First-principles data

r²SCAN+rVV10 gives the (010) surface of Ge31MoAsTe7Se24 [Cm] a surface formation energy of 0.49 J/m2.
the study of a defect in HSE06 (on r²SCAN's structures) predicts that a F atom occupying an O lattice site in monoclinic LaW2SbO9 [#15] has a dopant donor ionisation energy from the conduction-band edge calculated with HSE06 of 1.38 eV, a HSE06 acceptor ionisation energy of the defect, measured from the top of the valence band of 3.52 eV and a HSE06 energy separation between the deepest defect level and the nearest band edge of 1.38 eV.
r²SCAN gives rhombohedral CuBeTe2 [#160] a smallest unscreened plasma frequency for any polarisation direction of 3.00 eV, a largest principal plasma frequency of 3.90 eV, an intraband plasma frequency for a-axis polarisation of 3.90 eV, a Drude plasma frequency for E ∥ b of 3.90 eV, a c-axis plasma frequency of 3.00 eV and an rms group velocity of electrons at the Fermi energy of 5.39 10⁵ m/s.
r²SCAN gives Sr3SbBr3 [I4132] an elastic shear modulus of 11 GPa and a modulus of elasticity in tension of 27 GPa.
r²SCAN gives Cs8(N3)7(OH) [Pmm2] an elastic shear modulus of 5 GPa and a modulus of elasticity in tension of 14 GPa.
r²SCAN+rVV10 predicts that monoclinic BiAsO3 [#14] has a magnetic moment per atom of 0.00 μ_B/atom.
GGA-PBEsol predicts that orthorhombic Hf3Zr2TaC4N2 [#51] has an average volume per atom of 11.8 Å³ per atom.
r²SCAN predicts that NaSr2SbO4 [Pmn21] has an average volume per atom of 16.4 Å³ per atom.
r²SCAN+U gives orthorhombic Mg4Mo3O12 [#62] an incompressibility of 99 GPa.
r²SCAN+rVV10 gives rhombohedral CrB6O12 [#148] an average volume per atom of 9.5 Å³ per atom.
GGA-PBEsol gives rhombohedral Pb3CuRu4O14 [#166] a formation energy per atom of -1.07 eV atom⁻¹.
r²SCAN+rVV10 gives hexagonal Ca4Al2Sb2Te3 [#194] a formation energy per atom of -1.28 eV atom⁻¹.